{"formula": "Na2Ti3O7", "sg": "P21/m", "xc": "hybrid DFT (HSE06)", "calculated electronic band gap [eV]": 4.82, "expt.": "optical gap 3.7 eV (pristine, undoped, UV-vis diffuse reflectance)"}
{"formula": "Mg2WMoN4", "sg": "P-6m2", "xc": "DFT (r2SCAN)", "magnetic moment per atom [μB per atom]": 0.00}
{"formula": "CsNa3Li12Ge4O16", "sg": "I4/m", "xc": "DD-r²SCANH with spin-orbit coupling", "lowest direct band-to-band transition energy minus band gap in DD-r2SCANH [eV]": 0.07}
{"formula": "K2GeSiS4", "sg": "Pmn21", "xc": "hybrid DFT (HSE06)", "atomic volume [Å^3/atom]": 29.6}
{"formula": "MgBe4Se2S3", "sg": "Imm2", "xc": "r²SCAN+rVV10", "bulk modulus B [GPa]": 83}
{"formula": "AgAsSe2", "sg": "C2/c", "xc": "r²SCAN+rVV10", "enthalpy of formation [eV per atom]": -0.14, "expt.": "AgAsSe2 (phase not stated): formation enthalpy -54.4 kJ/mol (298 K, EMF)"}
{"formula": "KCa23Zr3TaO32", "sg": "Cm", "xc": "r²SCAN0", "calculated electronic band gap [eV]": 6.53}
{"formula": "Ga6SbIO14F2", "sg": "C2/m", "xc": "G₀W₀@r²SCAN (with r²SCAN's spin-orbit coupling added)", "minimum vertical band gap from one-shot GW with spin-orbit coupling [eV]": 2.69, "calculated energy of the minimum direct gap above E_g in G₀W₀ with SO coupling [eV]": 0.00}
{"formula": "V3GaC", "sg": "Cmcm", "case": "(0 0 1)-oriented surface", "xc": "DFT (r2SCAN)", "surface formation energy [J/m^2]": 2.54}
{"formula": "Ba3Lu2O5I2", "sg": "I4/mmm", "xc": "DFT (r2SCAN)", "shear modulus G [GPa]": 24, "Young's modulus of elasticity [GPa]": 58}
{"formula": "La13Ir3O24", "sg": "R-3", "xc": "hybrid DFT (HSE06)", "calculated fundamental gap including spin–orbit effects [eV]": 3.13, "density [g/cm3]": 7.20, "E_hull (compound itself excluded from the hull) [meV per atom]": 31}
{"formula": "CrTi(BO3)2", "sg": "R-3", "case": "(1 0 0)-oriented surface, on: cation, u: Ti 2", "xc": "r²SCAN+U with 2 eV on Ti", "E_ads(H2O) on a metal or metalloid ion [eV]": -1.24, "E_ads(NH3) on a metal or metalloid ion [eV]": -1.46, "cation-site adsorption energy of H2O relative to that of NH3 [eV]": 0.22}